SevenNet-l3i5 (machine-learned potential) predicts that Al2 Ga2 Ge1 O8 (C2/m) has a lowest optical phonon frequency at Γ (imaginary shown as negative) of 110.0 1/cm.
EAM (force field) predicts that Fe3PtPd2 (P4/mmm) has a lowest optical phonon frequency at Γ (imaginary shown as negative) of 71.27 1/cm.
PET-OMAD-S+D3(BJ) (machine-learned potential) gives Cl2 I1 Na3 (P-3m1) a lowest optical phonon frequency at Γ (imaginary shown as negative) of 68.98 1/cm.
DFT-PBEsol gives N1 Ru1 W1 (P4/nmm) a lowest optical phonon frequency at Γ (imaginary shown as negative) of 82.90 1/cm.
DFT-PBEsol predicts that ordered Mg0.2Cd0.2Zn0.6Se (Imm2) has a lowest optical phonon frequency at Γ (imaginary shown as negative) of 36.98 1/cm.
rev-vdW-DF2 gives WGeSi (I4mm) a lowest optical phonon frequency at Γ (imaginary shown as negative) of 172.7 1/cm.
DFT-PBE gives Al1 In1 O3 (Cc) a lowest optical phonon frequency at Γ (imaginary shown as negative) of 100.3 1/cm.
PET-OMat-S+D3(BJ) (machine-learned potential) gives ordered In0.8Al0.2As0.4Sb0.6 (R3m) a lowest optical phonon frequency at Γ (imaginary shown as negative) of 22.73 1/cm.
PET-OMat-S (machine-learned potential) predicts that Fe1 Mn1 Ni2 (P4mm) has a lowest optical phonon frequency at Γ (imaginary shown as negative) of 138.1 1/cm.
PET-OMAD-S+D3(BJ) (machine-learned potential) gives Hf2ZrS4Se2 (C2/m) a lowest optical phonon frequency at Γ (imaginary shown as negative) of 60.19 1/cm.
CHGNet 0.3.0 (machine-learned potential) predicts that Cu1 Ni1 O4 (Imma) has a lowest optical phonon frequency at Γ (imaginary shown as negative) of 97.75 1/cm.
DFT-PBEsol gives ordered MgCl1.5Br0.5 (P-6m2) a lowest optical phonon frequency at Γ (imaginary shown as negative) of 45.14 1/cm.
DFT-PBE gives Al2 Ni1 Ru1 (P4/mmm) a lowest optical phonon frequency at Γ (imaginary shown as negative) of 166.3 1/cm.
DFT-PBE predicts that Cd1 Pb1 Te2 (R-3m) has a lowest optical phonon frequency at Γ (imaginary shown as negative) of 34.48 1/cm.
PET-MAD-S 1.6 (machine-learned potential) gives Pb6 S3 Se2 Te1 (C2/m) a lowest optical phonon frequency at Γ (imaginary shown as negative) of 30.90 1/cm.
EAM (force field) gives Fe4Ni3 (C2/m) a lowest optical phonon frequency at Γ (imaginary shown as negative) of 96.35 1/cm.
DFT-PBE gives Au1 In1 Te2 (P3m1) a lowest optical phonon frequency at Γ (imaginary shown as negative) of 21.16 1/cm.
PET-OMat-S (machine-learned potential) predicts that Ag1 Hf1 Ti1 (I4mm) has a lowest optical phonon frequency at Γ (imaginary shown as negative) of 102.8 1/cm.
PBE+D3(BJ) gives Cu2 S2 Se2 W1 (P2) a lowest optical phonon frequency at Γ (imaginary shown as negative) of 77.00 1/cm.
PET-MAD-S 1.6 (machine-learned potential) predicts that Au1 Pt1 Sn8 (C222) has a lowest optical phonon frequency at Γ (imaginary shown as negative) of 45.18 1/cm.
PET-MAD-S 1.6 (machine-learned potential) predicts that Nb1 Si4 Ti1 (Pmma) has a lowest optical phonon frequency at Γ (imaginary shown as negative) of 77.05 1/cm.
DFT-PBEsol gives Al1 As2 In2 Sb1 (Imm2) a lowest optical phonon frequency at Γ (imaginary shown as negative) of 45.15 1/cm.
DFT-PBE gives As4 B2 Ga3 Sb1 (R3m) a lowest optical phonon frequency at Γ (imaginary shown as negative) of 37.77 1/cm.
DFT-PBEsol gives Na1 Th3 (Pm-3m) a lowest optical phonon frequency at Γ (imaginary shown as negative) of 65.12 1/cm.